[DFT-PBEsol] cupric oxide(1 0 1) (P42/mmc), film thickness 10.3 Å: DOS within ~0.2 eV of EF = 0.583 states/eV per atom